How well do first-principles methods describe Ca3Al2Ge3O12 garnet?

Band gap
- calculated, G0W0 with spin-orbit coupling: 6.82 eV
- calculated, PBEsol: 3.69 eV
- calculated, HSE06: 5.68 eV
- calculated, r2SCANh: 5.53 eV
- calculated, DD-r2SCANH with spin-orbit coupling: 7.38 eV
- calculated, r2SCAN: 4.51 eV
- expt.: 6.0 eV (optical gap, garnet, approximate, absorption edge near 210 nm, diffuse reflectance)

Density
- calculated, r2SCAN: 4.36 g/cm³
- calculated, r2SCANh: 4.39 g/cm³
- calculated, PBEsol: 4.37 g/cm³
- calculated, HSE06: 4.36 g/cm³
- expt.: 4.37 g/cm³ (garnet, powder, buoyancy in n-octane)